Task: estimate the PET-OMAD-S (machine-learned potential) result for tetragonal CsNaTe in P4/nmm.
Answer: ΔHf -0.7 eV per atom